Compound & Space group & Case & Theory & Result & experiment \\
\hline
rubidium scandium bromide (RbSc$_{2}$Br$_{7}$) & Cmmm, No. 65 & - & LDA & volume 29 Å3/atom & - \\
FeB-type TiSi & - & shear strain of +2.25% between the [100] and [010] directions & MGGAC & calculated band gap 0.0 eV & unstrained TiSi (Pnma): band gap = 0 eV (metallic, no gap) \\